Calculated properties

cubic boron arsenide, Al interstitial migration, path: the lowest for long-range travel, charge +3 by r²SCAN (remark: not checked against measurements) -> activation energy for migration under hydrostatic strain, volume change -1.5% 2.172 eV, activation energy for migration under hydrostatic strain, volume change +1.5% 2.055 eV, activation energy for migration in the most favorable orientation, (001) biaxial strain of -2% 2.225 eV, activation energy for migration in the most favorable orientation, (001) biaxial strain of +2% 1.985 eV, diffusion barrier for the most favourable orientation under uniaxial [110] loading, strain -1% 2.110 eV, diffusion barrier for the most favourable orientation under uniaxial [110] loading, strain +1% 2.054 eV
alpha-beryllia, S interstitial migration, path: the lowest for long-range travel along one line, charge +2 by r²SCAN (remark: a rival form or path lies close; not checked against measurements) -> activation energy for migration under hydrostatic strain, volume change -1.5% 0.752 eV, activation energy for migration under hydrostatic strain, volume change +1.5% 0.681 eV, migration energy at -2% biaxial strain in the (001) plane 0.955 eV, migration energy at +2% biaxial strain in the (001) plane 0.553 eV, diffusion barrier for the most favourable orientation under uniaxial [100] loading, strain -1% 0.759 eV, diffusion barrier for the most favourable orientation under uniaxial [100] loading, strain +1% 0.687 eV
alpha-quartz germania, vacancy-mediated Cl diffusion on the O sublattice, path: the lowest for long-range travel along one line, charge +3 by r²SCAN (remark: the pair may not be bound; a rival form or path lies close; depends on the cell's size; not checked against measurements) -> activation energy for migration under hydrostatic strain, volume change -1.5% 2.260 eV, activation energy for migration under hydrostatic strain, volume change +1.5% 2.386 eV, migration energy at -2% biaxial strain in the (001) plane 2.300 eV, migration energy at +2% biaxial strain in the (001) plane 2.352 eV, diffusion barrier for the most favourable orientation under uniaxial [100] loading, strain -1% 2.314 eV, diffusion barrier for the most favourable orientation under uniaxial [100] loading, strain +1% 2.314 eV
ZnO (zinc(II) oxide), Pt interstitial migration, path: the lowest for long-range travel within one plane, charge +1 by r²SCAN (remark: a rival form or path lies close; the supercell may bias an open shell's anisotropy; not checked against measurements) -> activation energy for migration under hydrostatic strain, volume change -1.5% 0.610 eV, activation energy for migration under hydrostatic strain, volume change +1.5% 0.633 eV, migration energy at -2% biaxial strain in the (001) plane 0.707 eV, migration energy at +2% biaxial strain in the (001) plane 0.596 eV, diffusion barrier for the most favourable orientation under uniaxial [100] loading, strain -1% 0.651 eV, diffusion barrier for the most favourable orientation under uniaxial [100] loading, strain +1% 0.613 eV